First-principles data

Formula  System  Method  Ga–P(leaving group) Wiberg bond index  Central Ga atomic charge (IAO) [e]  IAO partial charge of the leaving phosphorus atom [e]
INT-2 in the H2O2-driven aqueous oxidation of the Ga-P bond of GaCl2(H2O)-PH2 representing GaP  3 further explicit waters, etchant at 1 mol/L, multistep oxidation; at this point: with the bond whole and a new group other than water on the metal  ωB97M-V/SMD//B3LYP-D4  0.55  0.88  0.29